1. monoclinic HfO2 [P21/c], La on Hf's site next to Ta on Hf's site, charge -1, spin 1/2, about C1 symmetry, nucleus: Ta with 7 O at 1.98 to 2.25 Å, part of the defect and with the most spin: DD-PBE0 on HSE06 geometries (remark: transition-metal guests' couplings missed their lab check; much of the isotropic part may be the PAW potential's error; the PAW potential made test molecules' isotropic parts too large; the orbital term is left out, and may be large; the isotropic part lacks core polarization) ¹⁸¹Ta isotropic hyperfine constant a -532 MHz
2. monoclinic Ga2O3, Ta substitutional on Ga (Ta_Ga), charge +1, spin 1/2, on the Ga site with 6 O at a mean 2.00 Å, about Cs symmetry, nucleus: Ta with 6 O at 1.97 to 2.14 Å, part of the defect and with the most spin: DD-PBE0 on HSE06 geometries (remark: transition-metal guests' couplings missed their lab check; sensitive to the k-mesh; much of the isotropic part may be the PAW potential's error; the PAW potential made test molecules' isotropic parts too large; rough, as it's sensitive to the k-mesh; the orbital term is left out, and may be large; the isotropic part lacks core polarization) ¹⁸¹Ta isotropic hyperfine constant a -303 MHz
3. baddeleyite (ZrO2), Ta substitutional on Zr adjacent to a Ca substitutional on Zr (Ta_Zr–Ca_Zr), charge -2, spin 1/2, about C1 symmetry, nucleus: Ta with 7 O at 1.97 to 2.25 Å, part of the defect and with the most spin: DD-PBE0 on HSE06 geometries (remark: transition-metal guests' couplings missed their lab check; much of the isotropic part may be the PAW potential's error; the PAW potential made test molecules' isotropic parts too large; the orbital term is left out, and may be large; the isotropic part lacks core polarization) ¹⁸¹Ta isotropic hyperfine constant a -489 MHz
4. alpha-Al2O3 [R-3c], interstitial Ta, charge +1, spin 1, about S6 symmetry, nucleus: Ta with 6 O at 2.15 Å and 2 Al at 2.30 Å, part of the defect and with the most spin: HSE06 (remark: transition-metal guests' couplings missed their lab check; much of the isotropic part may be the PAW potential's error; the PAW potential made test molecules' isotropic parts too large; the orbital term is left out, and may be large; the isotropic part lacks core polarization; in a test radical the isotropic part was over 25% off the all-electron value) ¹⁸¹Ta isotropic hyperfine constant a -511 MHz
5. Hf1 O4 Zr1 [Pc], O monovacancy adjacent to a Ta substitutional on Hf (V_O–Ta_Hf), polar orthorhombic phase, Hf and Zr in alternate (001) planes, charge -2, spin 1/2, on the O site with 1 Hf and 2 Zr at a mean 2.11 Å, about C1 symmetry, nucleus: Ta with 5 O at 2.04 to 2.38 Å and 1 Zr at 2.83 Å, part of the defect and with the most spin: DD-PBE0 on HSE06 geometries (remark: transition-metal guests' couplings missed their lab check; much of the isotropic part may be the PAW potential's error; the PAW potential made test molecules' isotropic parts too large; the orbital term is left out, and may be large; the isotropic part lacks core polarization) ¹⁸¹Ta isotropic hyperfine constant a -157 MHz